| Formula | Symmetry | Theory | Result |
|---|---|---|---|
| monoclinic PbTe4Y2 | P2/m | r²SCAN+rVV10 | density 5.99 g/cc; energy relative to competing phases 35 meV/atom; atomisation energy per atom 4.41 eV atom⁻¹ |
| orthorhombic MnSi2Sm | Cmcm | DFT (r2SCAN) | density 6.03 g/cc; energy relative to competing phases -10 meV/atom; N(EF) 0.29 per eV per atom |